Calculated properties

* reconstructed bare β-Si3N4(0001), one impact of a neutral 35 eV Ar atom, incident along the normal, aimed at a point 0.1 Å from the middle of the widest gap between the top atoms, on a line that passes 0.24 Å from N 1.7 Å below the top and 1.54 Å from Si 1.9 Å below the top, slab at 0 K, depths below the host's highest atom, negative above it: r²SCAN molecular dynamics (remark: one trajectory, not a mean) projectile KE after 1 fs 35.02 eV, projectile KE after 6 fs 34.70 eV, projectile KE after 11.1 fs 32.27 eV, projectile KE after 16.6 fs 21.17 eV, projectile KE after 17.9 fs 17.76 eV, projectile KE after 25.7 fs 5.00 eV
* clean m-HfO2(-111), one impact of a neutral 25 eV F atom, incident along the normal, on a line that passes 0.80 Å from O 1.2 Å below the top and 1.59 Å from Hf 1.2 Å below the top, slab at 0 K, depths below the host's highest atom, negative above it: r²SCAN molecular dynamics (remark: one trajectory, not a mean) projectile KE after 22.1 fs 8.52 eV, projectile KE after 29.5 fs 8.68 eV, projectile KE after 52 fs 0.89 eV, projectile KE after 120.3 fs 0.63 eV, projectile KE after 194.5 fs 0.29 eV, projectile KE after 276.8 fs 0.47 eV
* clean Si(100) surface with the p(2×2) buckled-dimer reconstruction, one impact of a neutral 25 eV Kr atom, incident along the normal, aimed at a point 0.1 Å from the highest Si atom, on a line that passes 0.10 Å from Si at the top and 1.82 Å from Si 1.4 Å below the top, slab at 0 K, depths below the host's highest atom, negative above it: r²SCAN molecular dynamics (remark: one trajectory, not a mean) projectile KE after 1.3 fs 24.99 eV, projectile KE after 9.9 fs 24.83 eV, projectile KE after 18.5 fs 23.99 eV, projectile KE after 27.4 fs 21.58 eV, projectile KE after 37.3 fs 13.31 eV, projectile KE after 51.5 fs 6.07 eV
* Mo(110), with half a layer of O in threefold hollows (2×1), one impact of a neutral 25 eV Kr atom, incident along the normal, on a line that passes 0.97 Å from Mo 0.1 Å below the top and 1.70 Å from Mo at the top, slab at 0 K, depths below the host's highest atom, negative above it: r²SCAN molecular dynamics (remark: one trajectory, not a mean) projectile KE after 54.9 fs 1.76 eV, projectile KE after 87.9 fs 1.76 eV, projectile KE after 114.9 fs 2.42 eV, projectile KE after 141.9 fs 2.68 eV, projectile KE after 189.9 fs 2.73 eV, projectile KE after 213.9 fs 2.71 eV